{"compound": "AlMo3N5", "space_group": "#129", "method": "DFT (r2SCAN)", "ρ_calc [g/cc]": 6.16, "energy above the lowest-energy combination of other phases [meV/atom]": 277, "atomization energy per atom [eV/atom]": 5.46, "N(E_F) [per eV per atom]": 0.19}
{"compound": "zincblende beryllia", "method": "AFQMC on the volume (against r2SCAN)", "volume correction ΔV/V from AFQMC [%]": 1.5}
{"compound": "Ga2Nb3S6", "space_group": "R32", "method": "PBEsol+DMFT at 600 K with a fixed double counting", "magnetic-ion character at the poorer band edge in DMFT, set to 0 if gapless or if a wide band determines the gap [%]": 0.00}
{"compound": "CuCoAuSe3", "space_group": "#156", "method": "r2SCAN+rVV10", "total magnetic moment per atom [μB/atom]": 0.0}